DFT results

formula & space group & system & method & result \\
\hline
AlTi₂N MAX phase & - & +1% isotropic strain within the (101̄0) plane & DFT-LDA & DOS within ~0.2 eV of EF 0.466 states/eV per atom \\
GaB₃N₂P₂ & P6̄m2 & - & rev-vdW-DF2 & V/N 13.9 Å³ per atom \\
FeCoPdRh & Pmmm & - & DFT (PBE) & DOS within ~0.2 eV of EF 1.036 states/eV per atom; mean Fermi speed 3.166 10⁵ m/s; near-EF spin polarization -25.30 %; highest spin moment of any atom 2.885 μ_B \\
Ga₂PAs & Cm & -2% isotropic strain within the (100) plane & DFT (r2SCAN) & V/N 20.8 Å³ per atom \\